{"compound": "InS", "system": "sheet", "method": "PBEsol+D3", "lowest optical phonon at the zone centre (negative if imaginary) [cm⁻¹]": 43.63}
{"compound": "ordered Ga0.5Al0.5P0.5Sb0.5", "space_group": "No. 156", "method": "LDA", "lowest optical phonon at the zone centre (negative if imaginary) [cm⁻¹]": 60.22}
{"compound": "rhombohedral GeSe", "space_group": "R3m", "method": "rSCAN", "remark": "doubtful: it relaxed to a cell whose proportions differ from the given one's by over 8%", "lowest optical phonon at the zone centre (negative if imaginary) [cm⁻¹]": 123.1}
{"compound": "ordered Sn0.125Si0.875", "space_group": "No. 38", "system": "(001)-plane biaxial strain: +1%", "method": "r2SCAN", "lowest optical phonon at the zone centre (negative if imaginary) [cm⁻¹]": 70.79}
{"compound": "SiC", "space_group": "R-3m", "system": "-0.8% uniaxial strain along [11-20]", "method": "MEAM (force field)", "lowest optical phonon at the zone centre (negative if imaginary) [cm⁻¹]": 330.2}
{"compound": "ordered Cd0.5Hg0.5S0.5Te0.5", "space_group": "No. 160", "system": "at p = 0.5 GPa", "method": "PBEsol+D3", "lowest optical phonon at the zone centre (negative if imaginary) [cm⁻¹]": 15.05}
{"compound": "Ag2HgGe", "space_group": "No. 216", "method": "PBEsol", "lowest optical phonon at the zone centre (negative if imaginary) [cm⁻¹]": 57.27}
{"compound": "Sn3SeTe2", "space_group": "No. 164", "method": "PET-OMAD-S (machine-learned potential)", "lowest optical phonon at the zone centre (negative if imaginary) [cm⁻¹]": 31.13}
{"compound": "CdI2-type HfSe2", "system": "+3% biaxial strain in (0001), no Poisson relaxation", "method": "MACE-MPA-0+D3(BJ) (machine-learned potential)", "lowest optical phonon at the zone centre (negative if imaginary) [cm⁻¹]": 108.1}
{"compound": "Pd3Mg3Al2", "space_group": "No. 25", "method": "PET-OMat-S (machine-learned potential)", "lowest optical phonon at the zone centre (negative if imaginary) [cm⁻¹]": 57.72}
{"compound": "ordered In1.5Sc1.5BN4", "space_group": "No. 156", "method": "MACE-MPA-0 (machine-learned potential)", "lowest optical phonon at the zone centre (negative if imaginary) [cm⁻¹]": -283.9}
{"compound": "C3Si", "space_group": "No. 115", "system": "(001)-plane biaxial strain: -1%", "method": "RPBE", "lowest optical phonon at the zone centre (negative if imaginary) [cm⁻¹]": 474.2, "mean electronic relative permittivity": 7.212}
{"compound": "ferroelectric orthorhombic ZrO2", "system": "+2% biaxial strain in (100), no Poisson relaxation", "method": "PBEsol", "lowest optical phonon at the zone centre (negative if imaginary) [cm⁻¹]": 115.4, "mean electronic relative permittivity": 5.534, "long-wavelength refractive index (mean over directions)": 2.353, "observed": "unstrained ZrO2 (phase not stated): electronic permittivity 4.8 (refractive index squared), refractive index 2.1 (at 633 nm)"}
{"compound": "La2CrAlO6", "space_group": "No. 148", "method": "PET-OMat-S (machine-learned potential)", "lowest optical phonon at the zone centre (negative if imaginary) [cm⁻¹]": 73.49}
{"compound": "W2C", "space_group": "No. 60", "system": "uniaxially strained by +0.8% along [001]", "method": "PET-OMat-S (machine-learned potential)", "lowest optical phonon at the zone centre (negative if imaginary) [cm⁻¹]": 101.4}
{"compound": "ordered In0.5Ga0.5P0.5As0.5", "space_group": "No. 156", "system": "at p = 4 GPa", "method": "PW91", "lowest optical phonon at the zone centre (negative if imaginary) [cm⁻¹]": 47.04}